Task: estimate the r2SCAN+rVV10 result for YTe2Se in Cmcm.
Answer: theoretical E_gap 0.0 eV

Q: What does DFT-HSE06 give for K₃BAs₂ in C2/c?
A: The theoretical direct band gap is 2.39 eV.

Task: estimate the r2SCAN, averaged at 300 K result for SnK₂As₂S₆ in P-3.
Answer: avg. mh* 1.93 m_e

Task: estimate the DFT-HSE06 result for SnInKTe₄ in I222.
Answer: theoretical direct band gap 1.22 eV